{"compound": "NiSi", "space_group": "Pmmn", "system": "+2.4% uniaxial strain along [010], other dimensions held", "method": "LDA", "DOS within ~0.2 eV of EF [states/eV per atom]": 0.273, "average electron speed at the Fermi level [10⁵ m/s]": 5.764, "strain energy [meV/atom]": 5.371, "uniaxial tensile stress (negative in compression) [GPa]": 6.447}
{"compound": "ZrTiSe4", "space_group": "R-3m", "method": "PBEsol", "DOS within ~0.2 eV of EF [states/eV per atom]": 0.518}
{"compound": "orthorhombic TaTiN2", "space_group": "Imm2, #44", "method": "optB88-vdW", "DOS within ~0.2 eV of EF [states/eV per atom]": 0.681, "average electron speed at the Fermi level [10⁵ m/s]": 2.426, "GH [GPa]": 193.7, "VRH-averaged elastic modulus E [GPa]": 478.0, "Hill-averaged Poisson ratio": 0.234, "longitudinal sound velocity vl (polycrystalline) [km/s]": 7.385}
{"compound": "Er", "space_group": "Fm-3m", "system": "-1.6% uniaxial strain along [001]", "method": "PBEsol", "DOS within ~0.2 eV of EF [states/eV per atom]": 8.748, "spin polarization around the Fermi energy [%]": -87.09, "largest on-site spin moment [μB]": 2.339, "strain energy [meV/atom]": 0.310, "uniaxial tensile stress (negative in compression) [GPa]": -0.160, "experimental value": "unstrained Er (phase not stated): ordered moment = 9 μB (for Er, 4.2 K, neutron diffraction)"}